crystal & space group & theory & remark & conduction-band effective mass [m_0] \\
\hline
Cd$_3$MgO$_8$Sn$_2$ & R$\bar{3}$m, rhombohedral & DFT (PBEsol) & - & 0.17 \\
Ag2GeSe2Te & Cmc21 & r2SCAN meta-GGA & - & 0.07 \\
NO$_2$SbSr & Ima2, orthorhombic & rev-vdW-DF2 & - & 0.78 \\
rhombohedral KNbO3 & R3m & SCAN & - & 0.94 \\
C$_2$SiTi & Pmn2$_1$, orthorhombic & mBEEF & - & 0.58 \\
SrZn2O3 & Immm & PBEsol+U & - & 0.27 \\
AlLaLuO$_6$Y & R3, rhombohedral & DFT (PBEsol) & doubtful: two programs disagree under PBEsol & 0.82 \\
C$_4$CaHgN$_4$S$_4$ & I$\bar{4}$, tetragonal & rVV10 & - & 1.40 \\
Al$_5$P$_3$Se$_3$ & Pmm2, orthorhombic & HSEsol & - & 0.36 \\
Al$_4$BaO$_8$Sr & P1, triclinic & AM05 & - & 0.41 \\
BaCdMoO$_6$Sr & F$\bar{4}$3m, cubic & vdW-DF-C09 & - & 1.95 \\
LiTlCl2 & Cmcm & r2SCAN meta-GGA & - & 0.58 \\
monoclinic AlIn2GaTe2SeS & No. 8 & OFR2 & - & 0.37 \\
CsNO$_2$ & Imm2, orthorhombic & GAM & doubtful & 3.55 \\
At$_4$La$_2$Se$_3$TeY$_2$ & Cm, monoclinic & r2SCAN+D3(BJ) & doubtful & 1.84 \\
ordered AlP$_{0.25}$As$_{0.75}$ & Pm, monoclinic & r2SCAN meta-GGA & doubtful & 0.32 \\
GeInSSb & P3m1, trigonal & r2SCAN+rVV10 & - & 0.16 \\
GaInSSe$_2$ & R3m, rhombohedral & OFR2 & - & 0.14 \\
LiRhSe$_2$ & P$\bar{3}$m1, trigonal & DFT (PBEsol) & doubtful & 0.25 \\
Cs3InCl6 & R-3 & r2SCAN meta-GGA & - & 0.68 \\
TlMgGaCl6 & P312 & HSE06 hybrid DFT & doubtful & 1.16 \\
Ca$_6$S$_5$ & C2/m, monoclinic & N12 & doubtful & 0.61 \\
AlH$_5$Rb$_2$ & P4/mmm, tetragonal & HSE12 & - & 0.50 \\
Cd$_4$N$_6$NbTa & C2, monoclinic & r2SCAN+rVV10 & - & 0.47 \\